Computed values

Formula & Symmetry & Theory & Remark & ΔH$_{f}$ [eV/atom] \\
\hline
tetragonal Be$_{4}$S$_{2}$Se$_{3}$Zn & I$\bar{4}$m2 & GGA-PBEsol & - & -0.85 \\
cubic Br$_{6}$Rb$_{2}$Ta & Fm$\bar{3}$m & r2SCAN meta-GGA & - & -1.61 \\
monoclinic Ag$_{2}$HgS$_{2}$Se$_{2}$Sn & C2 & r2SCAN+D3(BJ) & doubtful: it includes the strain energy of another functional's geometry & -0.30 \\
monoclinic Fe$_{4}$Ta$_{4}$TiV$_{3}$ & P2/m & r2SCAN meta-GGA & - & -0.05 \\